Simulation summary

compound & symmetry & method & result \\
\hline
MgMo6S8 & R-3 & r²SCAN & Fermi-level density of states 0.61 per eV per atom \\
Rb3NaF4 & I4/mmm & HSE06 & calculated minimum vertical gap between the valence and conduction bands 7.48 eV; calculated SOC-corrected band gap 7.44 eV \\
CrNiRh2 & P4/mmm & r²SCAN & d_NN(Cr–Rh) 2.61 Å; d_NN(Ni–Rh) 2.61 Å \\
CH9Cl2N5 & P21/c & r2SCAN+rVV10 & energy separation between the two highest valence bands 0.00 eV \\
CsK4GaO4 & Pbca & r²SCAN & volume per atom 19.9 Å3/atom \\
Ba8RhPd2Pt & Cmmm & r²SCAN & Fermi-level density of states 0.44 per eV per atom \\
Cs2LiHSe & Amm2 & r2SCAN+rVV10 & d_NN(Li–H) 1.82 Å; d_NN(Li–Se) 2.50 Å; d_NN(Cs–H) 2.94 Å \\
Rb2AcTa2O7 & I4/mmm & r²SCAN & d_NN(Ta–O) 1.85 Å; d_NN(Ac–O) 2.74 Å; d_NN(Rb–O) 2.89 Å \\
LaAgAl3 & Cmcm & r²SCAN & Re(ε) at 633 nm -2.2; ε″(633 nm) 24 \\
BaZnMnF6 & P312 & r2SCAN+U & K/G 3.17; longitudinal speed of sound 4.57 km/s; sound velocity v_T (shear mode) 2.16 km/s; v_m 2.43 km/s; Debye temperature θ_D 286 K; minimum lattice contribution to the thermal conductivity 0.78 W/m-K \\
BiSb2Te4 & R-3m & r2SCAN+rVV10 & volume-normalized absorption cross section of a small nanosphere in water (400–700 nm) 7.2 μm²/μm³; volume-normalized absorption cross section of a small nanosphere in water (700–1350 nm) 2.4 μm²/μm³ \\
Sc4SiN2S & P-6m2 & r²SCAN & Sc 3d projected DOS at the Fermi level (states/eV per Sc atom) 0.48; Si 3p projected DOS at the Fermi level (states/eV per Si atom) 0.15; N 2p projected DOS at the Fermi level (states/eV per N atom) 0.022; S 3p projected DOS at the Fermi level (states/eV per S atom) 0.029 \\